{"formula": "cubic MgSe2(100)/cubic silicon(110), lattice match 2", "xc": "r²SCAN+rVV10 with HSE06 band edges", "ΔEv (film relative to the substrate) [eV]": -0.801, "ΔEc (film relative to the substrate) [eV]": 0.748}
{"formula": "R-3m RbTbSe2(0001) on Fm-3m SrF2(111)", "xc": "r²SCAN+rVV10 with HSE06 band edges", "remark": "4f levels left out", "ΔEv (film relative to the substrate) [eV]": 7.29, "ΔEc (film relative to the substrate) [eV]": 0.760}
{"formula": "R-3m RbLaS2(10-14) on Pn-3m Cu2O(110)", "xc": "r²SCAN+rVV10 with HSE06 band edges", "ΔEv (film relative to the substrate) [eV]": -0.798, "ΔEc (film relative to the substrate) [eV]": 0.678}
{"formula": "cubic lead telluride (100)/cubic strontium oxide (100)", "xc": "r²SCAN+rVV10 with HSE06 band edges", "ΔEv (film relative to the substrate) [eV]": 1.17, "ΔEc (film relative to the substrate) [eV]": -3.22}
{"formula": "cubic praseodymium(III) oxide (110)/cubic indium phosphide (110)", "xc": "r²SCAN+rVV10 with HSE06 band edges", "remark": "4f levels left out", "ΔEv (film relative to the substrate) [eV]": -2.41, "ΔEc (film relative to the substrate) [eV]": 1.25}
{"formula": "orthorhombic yttrium fluoride (101)/tetragonal tellurium dioxide (110)", "xc": "r²SCAN+rVV10 with HSE06 band edges", "ΔEv (film relative to the substrate) [eV]": -3.83, "ΔEc (film relative to the substrate) [eV]": 2.35}
{"formula": "triclinic CaGe2O5(100)/silica(001) (P43212)", "xc": "r²SCAN+rVV10 with HSE06 band edges", "ΔEv (film relative to the substrate) [eV]": 1.10, "ΔEc (film relative to the substrate) [eV]": -1.82}
{"formula": "rhombohedral praseodymium aluminate (10-14)/tetragonal copper indium sulfide (110)", "xc": "r²SCAN+rVV10 with HSE06 band edges", "remark": "4f levels left out", "ΔEv (film relative to the substrate) [eV]": -2.91, "ΔEc (film relative to the substrate) [eV]": 1.35}